Computed values

Formula; Space group; System; Functional; Result
NaSn₂As₃; Cmc2₁; -; r2SCAN+rVV10; compression modulus 20 GPa
potassium hexafluoroarsenate(V) (KAsF₆); R3̄; -; DD-r2SCANH with spin-orbit coupling; DD-r2SCANH minimum direct gap minus fundamental gap 0.00 eV
Sc2CuIn; Fm-3m; -; r²SCAN; mean atomic volume 20 A^3/atom
AuSnF₉; P3̄; (0001) face; r2SCAN+rVV10; "ionisation energy I at the semilocal level 10.12 eV; E_vac − E_CBM (semilocal DFT) 8.11 eV"
Ba2MnO3; C2/c; (10-1) surface; r2SCAN+U; surface energy 0.6 J/m²
LiCrF₆; R3̄; (101̄) face; r2SCAN+U+rVV10; surface energy 0.2 J/m²
LuMg₂O₂(BO₃); Pbam; (101) face; r2SCAN+rVV10; surface energy 1.4 J/m²
Ag₃CuIn₂(SO₄)₆; P1̄; -; r2SCANh; "mass per unit volume 4.23 g cm⁻³; energy relative to the most stable decomposition products 9 meV atom⁻¹"